Relaxed structures from a DFT study of PH adsorbed on Al/Cu-terminated θ-CuAl2(101)

They can include metastable forms and reference structures, such as a clean host or a free molecule. Learned potentials proposed many of the starting structures, and made any amorphous part.

A slab (Al48Cu24HP), relaxed in rev-vdW-DF2 with the first 30 atoms held:
74
Lattice="12.0884 0 0 -3.0221 11.6434 0 0 0 22.5" pbc="T T F"
Al 3.979 2.763 6
Al 10.023 2.763 6
Al 0.957 6.644 6
Al 7.001 6.644 6
Al -2.065 10.525 6
Al 3.979 10.525 6
Cu 0 1.254 6.348
Cu 6.044 1.254 6.348
Cu 3.022 5.135 6.348
Cu 9.066 5.135 6.348
Cu 0 9.016 6.348
Cu 6.044 9.016 6.348
Al 0.957 3.626 6.696
Al 7.001 3.626 6.696
Al 3.979 7.507 6.696
Al 10.023 7.507 6.696
Al 0.957 11.388 6.696
Al 7.001 11.388 6.696
Al 2.065 1.235 7.896
Al 8.11 1.235 7.896
Al -0.957 5.116 7.896
Al 5.088 5.116 7.896
Al 2.065 8.997 7.896
Al 8.11 8.997 7.896
Cu 3.022 3.607 8.244
Cu 9.066 3.607 8.244
Cu 0 7.488 8.244
Cu 6.044 7.488 8.244
Cu 3.022 11.369 8.244
Cu 9.066 11.369 8.244
Al 5.073 2.092 8.583
Al 11.108 2.074 8.585
Al 2.063 5.971 8.591
Al 8.08 5.96 8.584
Al -0.961 9.848 8.629
Al 5.061 9.838 8.597
Al 0.951 3.569 9.738
Al 7.01 11.328 9.746
Al 7.016 3.564 9.753
Al 10.025 7.438 9.755
Al 3.995 7.456 9.804
Al 0.995 11.361 9.764
Cu 2.993 2.048 10.128
Cu 9.043 2.037 10.139
Cu -0.022 5.925 10.14
Cu 6.027 5.919 10.146
Cu 9.021 9.793 10.149
Cu 3.01 9.799 10.178
Al 7.024 0.439 10.536
Al 0.937 0.508 10.484
Al 4.004 4.344 10.468
Al 10.015 4.375 10.497
Al 0.965 8.251 10.494
Al 6.914 8.276 10.571
Al 5.029 1.97 11.643
Al 11.089 2.02 11.644
Al 2.021 5.819 11.603
Al 8.052 5.87 11.634
Al -1.056 9.769 11.693
Al 5.022 9.793 11.848
Cu 9.134 0.449 12.029
Cu 2.964 0.465 12.006
Cu -0.004 4.315 12.024
Cu 6.073 4.265 12.022
Cu 9.065 8.175 12.025
Cu 3.018 8.104 12.082
Al 7.7 2.489 12.337
Al 1.663 2.565 12.327
Al -1.39 6.381 12.343
Al 1.537 10.331 12.319
Al 4.639 6.26 12.351
Al 7.721 10.285 12.351
P 3.378 9.826 13.664
H 3.211 9.072 14.869

A slab (Al48Cu24HP), relaxed in rev-vdW-DF2 with the first 30 atoms held:
74
Lattice="12.0884 0 0 -3.0221 11.6434 0 0 0 22.5" pbc="T T F"
Al 3.979 2.763 6
Al 10.023 2.763 6
Al 0.957 6.644 6
Al 7.001 6.644 6
Al -2.065 10.525 6
Al 3.979 10.525 6
Cu 0 1.254 6.348
Cu 6.044 1.254 6.348
Cu 3.022 5.135 6.348
Cu 9.066 5.135 6.348
Cu 0 9.016 6.348
Cu 6.044 9.016 6.348
Al 0.957 3.626 6.696
Al 7.001 3.626 6.696
Al 3.979 7.507 6.696
Al 10.023 7.507 6.696
Al 0.957 11.388 6.696
Al 7.001 11.388 6.696
Al 2.065 1.235 7.896
Al 8.11 1.235 7.896
Al -0.957 5.116 7.896
Al 5.088 5.116 7.896
Al 2.065 8.997 7.896
Al 8.11 8.997 7.896
Cu 3.022 3.607 8.244
Cu 9.066 3.607 8.244
Cu 0 7.488 8.244
Cu 6.044 7.488 8.244
Cu 3.022 11.369 8.244
Cu 9.066 11.369 8.244
Al 5.07 2.085 8.584
Al 11.123 2.1 8.581
Al 2.06 5.951 8.594
Al 8.102 5.961 8.587
Al -0.996 9.843 8.602
Al 5.078 9.857 8.589
Al 7.006 3.565 9.741
Al 7.015 11.373 9.739
Al 0.981 3.558 9.762
Al 3.992 7.431 9.764
Al 10.033 7.439 9.774
Al 0.966 11.327 9.753
Cu 3.027 2.049 10.143
Cu 0.015 5.916 10.123
Cu 2.999 9.802 10.13
Cu 9.066 2.06 10.175
Cu 6.081 5.948 10.175
Cu 9.028 9.811 10.209
Al 6.989 8.317 10.358
Al 0.98 0.495 10.52
Al 7.021 0.517 10.493
Al 4.005 4.422 10.539
Al 1.007 8.234 10.522
Al 10.031 4.406 10.553
Al 5.06 2.012 11.645
Al 11.123 2.001 11.646
Al -0.949 9.773 11.624
Al 4.994 9.795 11.637
Al 2.09 5.896 11.694
Al 8.052 5.866 11.831
Cu 3.084 0.426 12.029
Cu 9.113 0.419 12.046
Cu 0.073 4.309 12.03
Cu 6.055 4.323 12.021
Cu 3.112 8.169 12.043
Cu 9.21 8.183 12.071
Al 1.705 2.519 12.342
Al 7.718 2.545 12.348
Al -1.157 6.465 12.339
Al 5.177 6.829 12.42
Al 7.607 10.162 12.404
Al 1.707 10.268 12.361
P 7.316 7.809 13.383
H 7.708 7.564 14.742

A slab (Al48Cu24HP), relaxed in rev-vdW-DF2 with the first 30 atoms held:
74
Lattice="12.0884 0 0 -3.0221 11.6434 0 0 0 22.5" pbc="T T F"
Al 3.979 2.763 6
Al 10.023 2.763 6
Al 0.957 6.644 6
Al 7.001 6.644 6
Al -2.065 10.525 6
Al 3.979 10.525 6
Cu 0 1.254 6.348
Cu 6.044 1.254 6.348
Cu 3.022 5.135 6.348
Cu 9.066 5.135 6.348
Cu 0 9.016 6.348
Cu 6.044 9.016 6.348
Al 0.957 3.626 6.696
Al 7.001 3.626 6.696
Al 3.979 7.507 6.696
Al 10.023 7.507 6.696
Al 0.957 11.388 6.696
Al 7.001 11.388 6.696
Al 2.065 1.235 7.896
Al 8.11 1.235 7.896
Al -0.957 5.116 7.896
Al 5.088 5.116 7.896
Al 2.065 8.997 7.896
Al 8.11 8.997 7.896
Cu 3.022 3.607 8.244
Cu 9.066 3.607 8.244
Cu 0 7.488 8.244
Cu 6.044 7.488 8.244
Cu 3.022 11.369 8.244
Cu 9.066 11.369 8.244
Al 5.072 2.09 8.587
Al 11.112 2.075 8.585
Al 2.066 5.971 8.596
Al 8.089 5.962 8.583
Al -0.96 9.85 8.622
Al 5.067 9.84 8.594
Al 0.956 3.569 9.744
Al 7.009 11.325 9.75
Al 7.022 3.557 9.755
Al 4.003 7.447 9.801
Al 10.03 7.439 9.759
Al 0.984 11.358 9.759
Cu 2.994 2.05 10.129
Cu 9.051 2.035 10.139
Cu -0.013 5.927 10.146
Cu 6.037 5.911 10.141
Cu 3 9.799 10.162
Cu 9.034 9.798 10.153
Al 0.939 0.509 10.486
Al 7.02 0.461 10.511
Al 4.002 4.347 10.47
Al 10.023 4.373 10.501
Al 0.984 8.247 10.509
Al 6.936 8.271 10.547
Al 5.026 1.971 11.65
Al 2.035 5.841 11.617
Al 8.057 5.873 11.637
Al 11.08 2.005 11.656
Al -1.027 9.771 11.678
Al 4.982 9.792 11.786
Cu 9.103 0.43 12.029
Cu 2.974 0.464 12.002
Cu 0.005 4.314 12.026
Cu 6.084 4.259 12.019
Cu 9.069 8.182 12.027
Cu 3.109 8.134 12.085
Al 7.705 2.479 12.346
Al 1.655 2.552 12.333
Al -1.386 6.383 12.345
Al 1.595 10.368 12.319
Al 4.661 6.247 12.359
Al 7.687 10.267 12.351
H 3.89 10.714 13.603
P 3.096 9.539 13.95

A slab (Al48Cu24HP), relaxed in rev-vdW-DF2 with the first 30 atoms held:
74
Lattice="12.0884 0 0 -3.0221 11.6434 0 0 0 22.5" pbc="T T F"
Al 3.979 2.763 6
Al 10.023 2.763 6
Al 0.957 6.644 6
Al 7.001 6.644 6
Al -2.065 10.525 6
Al 3.979 10.525 6
Cu 0 1.254 6.348
Cu 6.044 1.254 6.348
Cu 3.022 5.135 6.348
Cu 9.066 5.135 6.348
Cu 0 9.016 6.348
Cu 6.044 9.016 6.348
Al 0.957 3.626 6.696
Al 7.001 3.626 6.696
Al 3.979 7.507 6.696
Al 10.023 7.507 6.696
Al 0.957 11.388 6.696
Al 7.001 11.388 6.696
Al 2.065 1.235 7.896
Al 8.11 1.235 7.896
Al -0.957 5.116 7.896
Al 5.088 5.116 7.896
Al 2.065 8.997 7.896
Al 8.11 8.997 7.896
Cu 3.022 3.607 8.244
Cu 9.066 3.607 8.244
Cu 0 7.488 8.244
Cu 6.044 7.488 8.244
Cu 3.022 11.369 8.244
Cu 9.066 11.369 8.244
Al 5.074 2.088 8.589
Al 11.091 2.077 8.595
Al 2.035 5.963 8.575
Al 8.098 5.966 8.592
Al -0.979 9.848 8.585
Al 5.058 9.829 8.574
Al 0.956 3.556 9.747
Al 3.985 7.436 9.738
Al 10.04 7.457 9.735
Al 7.008 11.314 9.723
Al 7.014 3.579 9.77
Al 0.966 11.33 9.763
Cu 2.994 2.037 10.142
Cu -0.018 5.911 10.137
Cu 2.995 9.789 10.148
Cu 9.044 9.787 10.143
Cu 9.032 2.052 10.178
Cu 6.053 5.916 10.158
Al 7.034 0.425 10.479
Al 0.952 0.482 10.502
Al 3.998 4.365 10.518
Al 9.947 4.425 10.531
Al 0.948 8.25 10.5
Al 7.018 8.211 10.528
Al 5 1.955 11.635
Al 11.068 1.982 11.642
Al 2.018 5.871 11.63
Al 5.041 9.698 11.639
Al -1.015 9.745 11.659
Al 8.024 5.914 11.849
Cu 9.1 0.342 11.983
Cu 3.014 0.408 12.031
Cu 0.001 4.295 12.01
Cu 3.007 8.183 12.032
Cu 9.097 8.181 12.037
Cu 6.016 4.285 12.051
Al 7.644 2.321 12.315
Al 1.633 2.497 12.34
Al -1.326 6.425 12.321
Al 4.68 6.44 12.304
Al 7.72 10.25 12.34
Al 1.634 10.262 12.353
P 7.872 4.253 13.661
H 6.842 4.242 14.657
